ωB97M-V//r²SCAN+rVV10 with a CCSD(T) cluster correction gives the reaction O-MoCl2(OH)2* + H2O → O-MoCl(OH)3* + HCl (co-reactant's ligand exchange; following O-H* + MoCl5 → O-MoCl4* + HCl and then O-MoCl4* + H2O → O-MoCl3(OH)* + HCl and then O-MoCl3(OH)* + H2O → O-MoCl2(OH)2* + HCl; the grafted Mo is bonded to one O of the surface) on α-cristobalite SiO2(101) with 4.9 single silanols per nm² (1.63 nm² cell) (remark: not checked against measurements; other bonds change too) an overall reaction energy, from separated reactants to separated products of 0.20 eV, an E(adsorbed products) − E(separated reactants), before desorption of -0.12 eV and a desorption energy of the gaseous product of 0.32 eV.
HSE06 on r²SCAN geometries predicts that an In atom (bonded to 5 O; 2.68 Å from the defect) at interstitial H (charge +1; as a hydroxyl; nearest metals Ga at 2.6 Å, Zn at 2.7 Å, In at 2.7 Å, In at 3.0 Å and In at 3.0 Å) in amorphous InGaZnO4 (cooled at 270 K/ps) (remark: such values missed their lab check, which had only other elements; a learned potential made the glass; includes a lasting rearrangement of the glass) has a ¹¹⁵In NMR quadrupolar coupling parameter C_Q of 163 MHz.
a collision-limit estimate on PBE0-D3(BJ) gives the gas-phase reaction InEt2(hmds) → InEt2 + hmds (hmds: bis(trimethylsilyl)amido) (remark: not checked against measurements) an upper-limit estimate of log10(k_∞ / s⁻¹) at T = 200 °C of -16.2, an upper-limit estimate of log10(k_∞ / s⁻¹) at T = 300 °C of -9.6 and an upper-limit estimate of log10(k_∞ / s⁻¹) at T = 400 °C of -5.0.
PBE0-D3(BJ) predicts that the gas-phase reaction SnH3Me → SnH2 + CH4 has an absolute wavenumber of the transition state's imaginary normal mode of 1190 1/cm, a Sn···H separation in the TS structure for the bond undergoing scission of 1.706 angstrom, a Sn···C separation in the TS structure for the bond undergoing scission of 2.469 angstrom and a d(C-H) of the forming bond in the transition state of 1.750 angstrom.